First-principles data

[r²SCAN ΔSCF on r²SCAN+rVV10 geometries] hydroxylated (0001) slab of hexagonal La2O3 (OH coverage: 10.0 nm⁻²), C atom (in C2H6AlO; bonded to 3 H and C) of the adsorbed product of the step O-AlEt2* + H2O → O-AlEt(OH)* + C2H6 (earlier: AlEt3 monomer binds at O-H and loses Et as C2H6), surface concentration Γ = 0.83 nm⁻² (remark: not checked against measurements; one of several forms of this termination; the surface is metastable, as it has a lower form; the product may have lower forms): ground-state (initial-state) contribution to the C 1s CLS relative to C bonded to 3 H and C in gas-phase AlEt3 = -0.30 eV